Calculated properties

Compound	System	Theory	Remark	Shortest lattice parameter of the pseudocubic cell [Å]	Intermediate pseudo-cubic cell parameter [Å]	max(a_pc, b_pc, c_pc) [Å]
P42/nmc tetragonal ZrO2 containing 3.12% germanium and 3.12% titanium on the metal sites	0 GPa, Zr30GeTiO64 quasirandom supercell, single configuration	PBEsol	not checked against measurements	5.058	5.063	5.179
Si-substituted Pca2₁ ZrO2, 6.25% of cation sites	on a (001) polar-phase template at -3% epitaxial strain, in its own energetically favored orientation, one Zr30Si2O64 quasirandom configuration	LDA	not checked against measurements	4.854	5.080	5.279
Ca-doped tetragonal (P42/nmc) Hf0.5Zr0.5O2 with Ca on 9.38% of cation sites and compensating vacancies on 4.69% of O sites	0 GPa, Zr15Hf14Ca3O61 quasirandom supercell, single configuration	LDA	not checked against measurements; the tetragonal cell is distorted, and is tetragonal only on average; nearer to cubic than to tetragonal	5.054	5.068	5.076
P21/c-ZrO2	lattice-matched to the polar phase's (111) plane under +3% biaxial strain, in its own preferred orientation by energy	r2SCAN+rVV10	not checked against measurements	4.997	5.160	5.363